Calculated properties

According to MS-B86bl, V_Cs× in orthorhombic ordered Cs0.5Li0.5I [No. 71] (32-atom supercell, referenced to the pure elements) (remark: doubtful: it includes the strain energy of another functional's geometry) has a defect formation energy of 4.1 eV.
At the PET-OMat-S (machine-learned potential) level, In_Zr× in tetragonal ZrAg2In [No. 99] (32-atom supercell, referenced to the pure elements) shows a defect formation energy of 0.2 eV.
According to PET-OMAD-S (machine-learned potential), V_Mg× in trigonal CaMgZn2Al2 [No. 164] (36-atom supercell, referenced to the pure elements) has a defect formation energy of 1.0 eV.
At the MS0 level, Ti_Zr× in hexagonal ZrTiCSe [No. 186] (32-atom supercell, referenced to the pure elements) (remark: doubtful: it includes the strain energy of another functional's geometry) shows a defect formation energy of 0.5 eV.